First-principles data

Crystal	Space group	Case	Functional	Remark	Surface energy [J/m2]
Mg2Cd2ZnS5	Cm	(010) surface, 6.0 Å film	DFT-r2SCAN	-	0.6
BaIr	P63/mmc	(11-20) surface, 7.9 Å film	BEEF-vdW	doubtful: it includes the strain energy of another functional's geometry	0.8
tetragonal Pt2Fe	I4/mmm, No. 139	(101) surface, 13.2 Å film	HSEsol	doubtful: it includes the strain energy of another functional's geometry	2.2
trigonal AlGeO3	P-31m, No. 162	(10-10) surface, 12.6 Å film	DFT-r2SCAN	-	1.5
InAuAs2	C2/m	(010) surface, 5.5 Å film	HISS	doubtful: it includes the strain energy of another functional's geometry	0.8
tetragonal CuNiLaSi2	I-4m2, No. 119	(100) surface, 6.1 Å film	AM05	doubtful: it includes the strain energy of another functional's geometry	1.8
Rb2Na3Br5	C2/m	(010) surface, 8.9 Å film	DFT-HSE06	-	0.2
trigonal TiTl2LiCl6	P-3m1, No. 164	(10-10) surface, 17.8 Å film	DFT (LDA)	doubtful: it includes the strain energy of another functional's geometry	0.1
tetragonal HfGeSe	P4/nmm, No. 129	(100) surface, 7.4 Å film	MACE-MPA-0 (machine-learned potential)	-	1.1
trigonal Pt2MgSrSi2	P-3m1, No. 164	(10-10) surface, 11.0 Å film	DFT-PBEsol	-	1.6
cubic BiPdAs	P213, No. 198	(001) surface, 9.5 Å film	DFT-r2SCAN	-	0.6
Mg4Pt2GaGe	P-6m2	(11-20) surface, 6.5 Å film	DFT-PBEsol	-	1.2
monoclinic HgAg2SiS3Te	Cm, No. 8	(010) surface, 7.9 Å film	DFT-r2SCAN	-	0.2
CsScMnBr6	P312	(11-20) surface, 13.6 Å film	DFT-PBEsol	-	0.1
cubic CrNaK2F6	Fm-3m, No. 225	(110) surface, 11.7 Å film	MACE-MPA-0 (machine-learned potential)	-	0.5
orthorhombic In2TeS	Pmn21, No. 31	(110) surface, 9.4 Å film	DFT-r2SCAN	-	0.3
tetragonal GaRu3Ti2	P4/mmm, No. 123	(110) surface, 8.6 Å film	DFT-HSE06	doubtful: it includes the strain energy of another functional's geometry	2.7
trigonal Mo4W3Nb2	P-3m1, No. 164	(11-20) surface, 4.5 Å film	DFT-PBEsol	-	3.1
NbMo3	R-3m	(0001) surface, 4.6 Å film	optB88-vdW	doubtful: it includes the strain energy of another functional's geometry	3.1
tetragonal ZnNbSc2	P4/mmm, No. 123	(110) surface, 4.3 Å film	DFT-PBEsol	-	1.3
tetragonal Ga3RhSr	I4mm, No. 107	(100) surface, 13.0 Å film	DFT-HSE06	doubtful: it includes the strain energy of another functional's geometry	0.9
tetragonal Ga5YLa4	P4/mmm, No. 123	(110) surface, 10.3 Å film	DFT-PBEsol	-	1.0
hexagonal Ni5Pd	P-62m, No. 189	(10-10) surface, 7.5 Å film	HSE12s	doubtful: it includes the strain energy of another functional's geometry	1.2
Zr3N2	R-3c	(0001) surface, 10.4 Å film	DFT-PBEsol	-	2.7